Compound	Space group	System	experiment	Method	Remark	Result
TiSiC2	R3m	-	-	DFT (PBEsol)	-	calculated largest Eg near the Fermi energy 1.227 eV; calculated ε(lowest unoccupied) − ε(highest occupied) 1.227 eV
CaMg3O8	R-3	neutral vacancy on the Mg sublattice, 24-atom cell	-	DFT-LDA	-	net spin magnetisation per cell 2 Bohr magnetons; highest spin moment of any atom 0.243 Bohr magnetons
PtNiGeSi	Pmn21	(100) surface, 3.5 Å film	-	DFT (PBE)	-	⟨dNN⟩ 2.388 Å; film thickness t from the outermost nuclear positions 2.948 Å; minimum nearest-neighbour distance 2.346 Å
FeTeSe	Pmn21	-	-	PET-OMat-S (machine-learned potential)	-	average volume per atom 19 Å3/atom
Sb2STe2	P1	Sn substituting for Sb (site 4 of 6), 1 in 12	-	PBE+D3(BJ)	doubtful	ΔE_sub -0.3 eV
PbSnSeTe	R3m	(11-20) surface, 8.9 Å film	-	HSE06@PBE	-	E_vac − E_VBM 4.9 eV
L12 FeNi3	-	-	saturation moment per atom 1.22 μB (single crystal, 300 K, atomically ordered, volume magnetization)	DFT (PBE)	-	net magnetic moment μ 1.2 μ_B/atom
ordered LaMg0.5Zn0.5	P4/mmm	-	-	DFT (PBE)	-	average volume per atom 29 Å3/atom
TiO2	Pnma	(001) surface, 4.5 Å film	-	DFT (PBEsol)	-	⟨dNN⟩ 1.849 Å; film thickness t from the outermost nuclear positions 3.219 Å; minimum nearest-neighbour distance 1.801 Å
Ti2CSn MAX phase	-	vanadium atom occupying a Ti lattice site, under +1.6% of biaxial strain in the (0001) plane (on the ordered crystal's own axes), 1 in 16	-	SevenNet-l3i5 (machine-learned potential)	-	ΔE_sub 0.6 eV
rhombohedral MoS2	-	two-dimensional (2D) nanosheet, 1 layer	-	PBE0@PBE	-	calculated band-gap energy 3.0 eV
CdTe	-	thin (110)-oriented layer, about 9 Å thick	-	DFT (PBEsol)	-	electron affinity 3.8 eV